Computed values

We ran hybrid DFT (HSE06) on magnesium replacing silicon adjacent to nitrogen replacing carbon in 4H-SiC (4H polytype, charge 0, spin 1/2, on the hexagonal site of C and the quasi-cubic site of Si, about C1 symmetry, nucleus: C with 4 Si at 1.88 to 1.90 Å, 2.88 Å from the atom with the most spin, the higher in isotropic coupling's size of 2 such) and found that its principal ¹³C hyperfine coupling constant of smallest magnitude is 6.50 MHz, its intermediate-magnitude principal value of the ¹³C hyperfine tensor is 6.62 MHz, its A(¹³C) principal value (largest in magnitude) is 26.8 MHz and its core polarisation term of the ¹³C isotropic HFCC is -7.26 MHz.